Formula, Symmetry, Case, Theory, Remark, Overall reaction energy per atom removed [eV]
bare bixbyite In2O3(111), -, "reaction In* + 3 HCl(g) + CH3CN(g) → In vacancy holding 3 H + InCl3(CH3CN)(g) at a top In atom (originally bonded to 5 O), 1.78 nm² cell", rev-vdW-DF2//r2SCAN+rVV10, not checked against measurements; the last uptake includes an O atom's return to its site, -2.09
bulk crystalline LaF3, P-3c1, etch reaction LaF3(s) + 2 Hhfac(g) → LaF(hfac)2(g) + 2 HF(g), r2SCAN+rVV10, -, 3.66
"fluorinated alpha-Al2O3(0001), 10.2 F/nm²", -, "reaction Al* + 3 F* + 2 Al(CH3)3(g) → Al vacancy + 3 AlF(CH3)2(g) at a top Al atom (originally bonded to 3 F and 3 O), with surface reconstruction, 1.37 nm² surface cell", r2SCAN+rVV10, "this method missed its lab check on which materials etch; the starting site has a lower form; the surface has many rebuilt forms, and lower ones may exist", 4.19
"a-HfO2 surface, F surface density 6.7 nm⁻²", -, "reaction Hf* + 4 F* + 3 SiI4(g) → Hf vacancy + HfFI3(g) + 3 SiFI3(g) at a top Hf atom (originally bonded to 5 F and 1 O), in-plane supercell area: 1.19 nm2", ωB97M-V//r2SCAN+rVV10, "r2SCAN+rVV10 missed its lab check on which materials etch; one patch of a glass that a learned potential made; the surface is metastable, as it has a lower form", 3.78
β-ZrF4(100) plus one ZrF4 formula unit, -, "reaction Zr* + 4 F* + 2 Hacac(g) → ZrF2(acac)2(g) + 2 HF(g) at the added Zr atom (originally bonded to 6 F), in-plane supercell area: 1.54 nm2", ωB97M-V//r2SCAN+rVV10, r2SCAN+rVV10 missed its lab check on which materials etch, 1.44
MgCl2(10-14), -, "reaction Mg* + 2 Cl* + 2 PMe3(g) → Mg vacancy + MgCl2(PMe3)2(g) at a top Mg atom (originally bonded to 5 Cl), in-plane supercell area: 1.56 nm2", RPBE//r2SCAN+rVV10, not checked against measurements, 0.50
ZnF2(110), -, "reaction Zn* + 2 F* + NH3(g) → Zn vacancy + ZnF2(NH3)(g) at a top Zn atom (originally bonded to 5 F), in-plane supercell area: 1.65 nm2", r2SCAN+rVV10, not checked against measurements, 3.04
MnCl2(10-14), -, "reaction Mn* + 2 Cl* + CH4(g) → Mn vacancy + MnCl(CH3)(g) + HCl(g) at a top Mn atom (originally bonded to 5 Cl), in-plane supercell area: 1.58 nm2", rev-vdW-DF2//r2SCAN+rVV10, r2SCAN+rVV10 missed its lab check on which materials etch, 4.33
amorphous form of HfOF2, -, "reaction Hf* + 4 F* + 2 HBr(g) → Hf vacancy + HfF2Br2(g) + 2 HF(g) at a top Hf atom (originally bonded to 6 F), in-plane supercell area: 1.39 nm2", rev-vdW-DF2//r2SCAN+rVV10, r2SCAN+rVV10 missed its lab check on which materials etch; one site of one small amorphous model, 2.69
Ir(s), Fm-3m, etch reaction Ir(s) + Hhfac(g) → Ir(hfac)(g) + 0.5 H2(g), r2SCAN+rVV10, -, 5.63
α-AlF3(01-12) with one extra AlF3 formula unit, -, "reaction Al* + 3 F* + HI(g) → AlF2I(g) + HF(g) at the added Al atom (originally bonded to 5 F), in-plane supercell area: 1.92 nm2", ωB97M-V//r2SCAN+rVV10, r2SCAN+rVV10 missed its lab check on which materials etch, 3.64
"F-covered monoclinic ZrO2(-111), 18.0 F atoms/nm²", -, "reaction Zr* + 4 F* + 2 PMe3(g) → Zr vacancy + ZrF4(PMe3)2(g) at a top Zr atom (originally bonded to already come out onto the surface, 6.4 Å from its site, and has 6 F), with surface reconstruction, 1.33 nm² surface cell", r2SCAN+rVV10, "not checked against measurements; the surface has many rebuilt forms, and lower ones may exist; the surface is metastable, as it has a lower form", 0.87
LiF(100), -, "reaction Li* + F* + 2 CO(g) → Li vacancy + LiF(CO)2(g) at a top Li atom (originally bonded to 5 F), in-plane supercell area: 1.18 nm2", r2SCAN+rVV10, not checked against measurements, 3.42
YF3(010), -, "reaction Y* + 3 F* + 2 CH4(g) → Y vacancy + YF(CH3)2(g) + 2 HF(g) at a top Y atom (originally bonded to 8 F), 1.66 nm² cell", RPBE//r2SCAN+rVV10, r2SCAN+rVV10 missed its lab check on which materials etch, 8.84
InF3(01-12), -, "reaction In* + 3 F* + 2 SiH4(g) → In vacancy + InH2F(g) + 2 SiH3F(g) at a top In atom (originally bonded to 6 F), in-plane supercell area: 1.17 nm2", rev-vdW-DF2//r2SCAN+rVV10, r2SCAN+rVV10 missed its lab check on which materials etch, 2.60
HfF4(100), -, "reaction Hf* + 4 F* + iPrOH(g) → Hf vacancy + HfF3(OiPr)(g) + HF(g) at a top Hf atom (originally bonded to 6 F), 1.52 nm² cell", HSE06-D3(BJ)//r2SCAN+rVV10, r2SCAN+rVV10 missed its lab check on which materials etch, 3.50
bulk crystalline GaF3, R-3c, etch reaction GaF3(s) + 3 HI(g) → GaI3(g) + 3 HF(g), r2SCAN+rVV10, -, 1.20
bulk MgF2, P42/mnm, etch reaction MgF2(s) + 2 Hhfac(g) → Mg(hfac)2(g) + 2 HF(g), ωB97M-V//r2SCAN+rVV10, only r2SCAN+rVV10 has a lab check's verdict, 2.30
"F-covered monoclinic ZrO2(-111), 18.0 F atoms/nm²", -, "reaction Zr* + 4 F* + THF(g) → Zr vacancy + ZrF4(THF)(g) at a top Zr atom (originally bonded to already come out onto the surface, 6.4 Å from its site, and has 6 F), with surface reconstruction, 1.33 nm² surface cell", ωB97M-V//r2SCAN+rVV10, "not checked against measurements; the surface has many rebuilt forms, and lower ones may exist; the surface is metastable, as it has a lower form", 1.50
(100) ScF3 at the fivefold site, -, "reaction Sc* + 3 F* + 3 CH4(g) → Sc vacancy + Sc(CH3)3(g) + 3 HF(g) at a top Sc atom (originally bonded to 5 F), in-plane supercell area: 1.62 nm2", r2SCAN+rVV10, this method missed its lab check on which materials etch; the vacancy's form may be peculiar to r2SCAN+rVV10, 13.56
bulk Y2O3, Ia-3, etch reaction 1/2 Y2O3(s) + 3 HCl(g) + TMEDA(g) → YCl3(TMEDA)(g) + 1.5 H2O(g) (TMEDA = tetramethylethylenediamine), ωB97M-V//r2SCAN+rVV10, only r2SCAN+rVV10 has a lab check's verdict, -1.25
bulk crystalline NiCl2, R-3m, etch reaction NiCl2(s) + 2 NH3(g) → NiCl2(NH3)2(g), HSE06-D3(BJ)//r2SCAN+rVV10, only r2SCAN+rVV10 has a lab check's verdict; another spin state is close in energy, 0.30
Mo(s), Im-3m, etch reaction Mo(s) + 2 Hacac(g) → Mo(acac)2(g) + H2(g), rev-vdW-DF2//r2SCAN+rVV10, only r2SCAN+rVV10 has a lab check's verdict, 1.97
bulk crystalline ZrF4, C2/c, etch reaction ZrF4(s) + 2 THF(g) → ZrF4(THF)2(g), rev-vdW-DF2//r2SCAN+rVV10, only r2SCAN+rVV10 has a lab check's verdict, 0.24
fluorinated β-Ga2O3(010) with 11.6 F/nm², -, "reaction Ga* + 3 F* + 2 HI(g) → Ga vacancy + GaFI2(g) + 2 HF(g) at a top Ga atom (originally bonded to 3 F and 2 O), in-plane supercell area: 1.37 nm2", r2SCAN+rVV10, "this method missed its lab check on which materials etch; the surface is metastable, as it has a lower form", 3.76
δ-phase ZnCl2(100), -, "reaction Zn* + 2 Cl* + 2 CH3CN(g) → Zn vacancy + ZnCl2(CH3CN)2(g) at a top Zn atom (originally bonded to 4 Cl), in-plane supercell area: 1.82 nm2", RPBE//r2SCAN+rVV10, not checked against measurements, 0.61
"fluorinated wurtzite ZnO(10-10), with 11.9 F per nm²", -, "reaction Zn* + 2 F* + Htfac(g) → Zn vacancy + ZnF(tfac)(g) + HF(g) (tfac = trifluoroacetylacetonate) at a top Zn atom (originally bonded to 4 F and 1 O), 1.34 nm² cell", ωB97M-V//r2SCAN+rVV10, "r2SCAN+rVV10 missed its lab check on which materials etch; the surface is metastable, as it has a lower form", 2.14
bulk LaCl3, P63/m, etch reaction LaCl3(s) + pyridine(g) → LaCl3(py)(g) (py = pyridine), rev-vdW-DF2//r2SCAN+rVV10, only r2SCAN+rVV10 has a lab check's verdict, 1.86
bulk SnF4, I4/mmm, etch reaction SnF4(s) + CH3OH(g) → SnF3(OCH3)(g) + HF(g), r2SCAN+rVV10, -, 2.35
amorphous form of AlOF, -, "reaction Al* + 3 F* + 2 Hhfac(g) → Al vacancy + AlF(hfac)2(g) + 2 HF(g) at a top Al atom (originally bonded to 4 F and 2 O), with surface reconstruction, 1.39 nm² surface cell", RPBE//r2SCAN+rVV10, r2SCAN+rVV10 missed its lab check on which materials etch; one site of one small amorphous model, 2.58
bulk crystalline CuCl, F-43m, etch reaction CuCl(s) + 2 CNCH3(g) → CuCl(CNCH3)2(g), r2SCAN+rVV10, -, -0.81